HSEsol predicts that Pd<sub>2</sub>B (space group No. 58) (+2% uniaxial deformation along [001]) has a calculated bandgap energy of 0.00 eV.

hybrid DFT (HSE06) predicts that CdHg<sub>4</sub>SeTe<sub>4</sub> (space group No. 160) ((11-20) biaxial strain, ε = +3%) has a calculated bandgap energy of 0.00 eV.

DFT (r2SCAN) predicts that SnGe<sub>3</sub>S<sub>2</sub>Se<sub>2</sub> (space group No. 160) (6 GPa) has a lowest zone-center optical phonon frequency (negative if imaginary) of 57.12 cm^-1.

DFT (r2SCAN) predicts that LaLu<sub>3</sub>O<sub>6</sub> (space group No. 31) ((100) biaxial strain, ε = -1%) (remark: without LO-TO splitting) has a maximum zone-center phonon frequency (no LO-TO splitting) of 607 cm^-1.

DFT (PBEsol) predicts that Ba2CdWO6 (space group I4/m) has a C<sub>33</sub> of 210.7 GPa, a C<sub>44</sub> of 22.56 GPa, a Poisson's ratio (Voigt–Reuss–Hill average) of 0.369, a v<sub>L</sub> (polycrystal) of 4.854 km s⁻¹, a shear sound speed (polycrystalline) of 2.213 km s⁻¹ and a Debye temperature derived from elastic moduli of 305.6 K.

DFT (PBEsol) gives Ga<sub>4</sub>Al<sub>3</sub>PAs<sub>6</sub> (space group No. 160) an average volume per atom of 22.4 Å^3/atom.

MACE-MPA-0 (machine-learned potential) predicts that Ti6BAs2 (space group P-62m) has an average volume per atom of 14.9 Å^3/atom.

revPBE0 gives RbScMnCl<sub>6</sub> (space group No. 149) a net spin moment of 0.56 Bohr magnetons per atom.

hybrid DFT (HSE06) gives NiTa<sub>2</sub>O<sub>6</sub> (space group No. 136) an E<sub>form</sub> of -2.65 eV/atom.

DFT-LDA gives ErMo5 (space group P4/mmm) (remark: doubtful: the run may have ended in a false, metastable or unconverged electronic or spin state) a density of states within about 0.2 eV of the Fermi energy of 3.519 states/eV per atom and a maximum local spin moment of 0.000 μB.

DFT (r2SCAN) predicts that KLiMgTe<sub>2</sub> (space group No. 119) has an E<sub>form</sub> of -1.22 eV/atom.

rVV10 predicts that GeSbSe<sub>3</sub> (space group No. 148) has a ρ of 5.177 g/cc, an average nearest-neighbor distance of 2.541 angstrom, a unit cell dimension a of 6.929 angstrom, a lattice parameter c of 19.96 angstrom and an average Ge-site bond length (4 nearest neighbors) of 2.432 angstrom.

SevenNet-0 (machine-learned potential) predicts that KFe<sub>2</sub>IO<sub>6</sub> (space group No. 146) (remark: without LO-TO splitting) has a maximum zone-center phonon frequency (no LO-TO splitting) of 654 cm^-1.

DFT (r2SCAN) predicts that Ti<sub>2</sub>NbMoSi<sub>4</sub> (space group No. 25) has a density of states within about 0.2 eV of the Fermi energy of 0.507 states/eV per atom.

PET-OMat-S (machine-learned potential) predicts that AgNiIn<sub>3</sub> (space group No. 156) has a bulk elastic modulus of 68 GPa.

SCAN gives MoCrN (space group No. 129) an E<sub>form</sub> of -0.34 eV/atom.

DFT-LDA predicts that MgLaNi<sub>2</sub>P<sub>2</sub> (space group No. 164) ((11-20) biaxial strain, ε = -1%) has an average volume per atom of 15.0 Å^3/atom.

r2SCAN+D3(BJ) predicts that Ba<sub>3</sub>Be<sub>3</sub>AsP<sub>2</sub>H<sub>3</sub> (space group No. 146) has a one-third of the trace of the high-frequency dielectric tensor of 8.092, a n<sub>∞</sub> (orientational average) of 2.845 and a signed birefringence (n<sub>ε</sub> − n<sub>ω</sub>) of -0.151.

EAM (force field) gives CoNi<sub>2</sub> (space group No. 139) a bulk elastic modulus of 139 GPa.

HISS gives LaSc<sub>2</sub>Ga<sub>3</sub> (space group No. 123) a calculated bandgap energy of 0.00 eV.

GLLB-SC gives Cd3MgSe2Te2 (space group P3m1) an average electron effective mass of 0.13 m_e.

vdW-DF3-opt2 predicts that Sc<sub>3</sub>GaSi<sub>2</sub> (space group No. 71) has a calculated bandgap energy of 0.00 eV.

DFT (r2SCAN) gives LaInO<sub>3</sub> (space group No. 194) (16 GPa) a unit cell dimension a of 3.729 angstrom, a lattice parameter c of 11.89 angstrom, a ρ of 6.998 g/cc, an average nearest-neighbor distance of 2.113 angstrom, a shortest In–neighbor distance in the first coordination shell of 2.020 angstrom and a d<sub>max</sub> from In to its first coordination shell of 2.153 angstrom.

PET-OMAD-S (machine-learned potential) predicts that PdB (space group No. 164) has a C<sub>44</sub> of 68.72 GPa, a Poisson's ratio (Voigt–Reuss–Hill average) of 0.312, a v<sub>L</sub> (polycrystal) of 5.604 km s⁻¹, a shear sound speed (polycrystalline) of 2.932 km s⁻¹ and a Debye temperature derived from elastic moduli of 441.3 K.

HSE12s predicts that TaMoSSe<sub>3</sub> (space group No. 156) has a density of states within about 0.2 eV of the Fermi energy of 0.379 states/eV per atom.

PET-OMAD-S (machine-learned potential) predicts that Ag8B3C (space group Pm-3m) has a Debye temperature derived from elastic moduli of 309.6 K.

PBEsol+D3(BJ) gives SrSnHgO<sub>2</sub>Br<sub>2</sub> (space group No. 8) (remark: doubtful: it includes the strain energy of another functional's geometry) an E<sub>form</sub> of -1.61 eV/atom.

DFT (r2SCAN) gives lime (CaO) (+1.5% uniaxial deformation along [110]) a ρ of 3.321 g/cc, an average nearest-neighbor distance of 2.398 angstrom, a shortest Ca–neighbor distance in the first coordination shell of 2.398 angstrom, a d<sub>max</sub> from Ca to its first coordination shell of 2.418 angstrom and an average transverse strain of -0.325 %. Experiment gives unstrained CaO (Fm-3m) a density of 3.32 g/cm³ (theoretical density).

PBEsol+SOC predicts that PtCuNi<sub>2</sub> (space group No. 123) has a net spin moment of 0.27 Bohr magnetons per atom.

rev-vdW-DF2 gives BN (space group P-6m2) (-4.5% uniaxial strain along [1-100], other dimensions held) an energy relative to the unstrained structure of 53.50 meV atom⁻¹ and a uniaxial stress (tension positive) of -44.21 GPa.

G0W0+BSE predicts that HBr phase III (space group No. 36) (0.5 GPa) has a binding energy of the first direct exciton of 1.153 eV, a photon energy of the first optically allowed exciton resonance of 6.120 eV and a 589 nm refractive index with excitonic contributions included of 1.759.

DFT (r2SCAN) gives Ag<sub>2</sub>HgCl<sub>2</sub>Br<sub>2</sub> (space group No. 5) (+3.38% shear, axes [001] and [010]) an energy relative to the unstrained structure of 0.433 meV atom⁻¹ and a shear stress τ of 0.137 GPa.